Simulation summary

According to DFT-HSE06, Bi2Pb3Te6 in R-3m (remark: without spin-orbit coupling) has a calculated energy band gap of 1.00 eV. At the DFT-HSE06 level, rutile-type O2Zr shows a calculated energy band gap of 5.25 eV. In experiments on O2Zr (phase not stated), the band gap is 5.8 eV. According to DFT-r2SCAN, Cd11In2Na in Ibam has a calculated energy band gap of 0.00 eV. According to DFT-HSE06, BeK2Na2P2 in C2/m has a calculated energy band gap of 1.83 eV.